Computed values

Crystal  Symmetry  System  Theory  Density of states within about 0.4 eV of the Fermi level [states/eV per atom]  Spin polarisation near the Fermi level [%]  Net spin moment of the cell [μB]  Largest spin moment on one atom [μB]
Fe7Co5PdNi  P4mm  Ru substituting for Co (site 3 of 5), 20% Ru  vdW-DF2  0.926  -46.63  25.68  2.767